compound, symmetry, system, theory, remark, result
MgAs2O6, "P-31m, #162", "neutral native As interstitial (As_i), pure-element reservoirs, 27-atom supercell", hybrid DFT (HSE06), doubtful: it includes the strain energy of another functional's geometry, defect formation enthalpy ΔH_f 7.2 eV
Ba2UMnS5O, "I4mm, #107", -, r²SCANh, doubtful: it includes the strain energy of another functional's geometry, ΔE_mix vs. Fm-3m Ba2UMnO6 and Fm-3m Ba2UMnS6 -14.14 meV/atom